Simulation summary

compound; space group; system; method; result
TmMn2Ge2; I4/mmm; (110) plane strained biaxially by -3%; GGA-PBEsol; total magnetic moment per atom 1.03 Bohr magnetons per atom
HfZrNi2Au; Cmmm; (001) plane strained biaxially by -1%; PET-OMat-S (machine-learned potential); "ΔE vs. the undeformed cell 1.628 meV/atom; mean biaxial stress (tension positive) -1.560 GPa"
FeCdSi5; Ama2; -; optPBE-vdW; average DOS within approximately ±0.4 eV of the Fermi level 0.528 states/eV per atom
ordered Cs2KSb0.5P0.5; P-6m2; -; GGA-PBEsol; cell volume per atom 44.4 Å³ per atom
Lu3ZrRu4; C2/m; -; GGA-PBEsol; cell volume per atom 17.5 Å³ per atom
KFeSe2; C2/c; (001) plane strained biaxially by -0.75%; HSE06 hybrid DFT; total magnetic moment per atom 0.00 Bohr magnetons per atom
SnSb3; R-3m; -; WC; average DOS within approximately ±0.2 eV of the Fermi level 0.317 states/eV per atom
Mn3Al2Ge; Cmmm; -; DFT-LDA; total magnetic moment per atom 1.13 Bohr magnetons per atom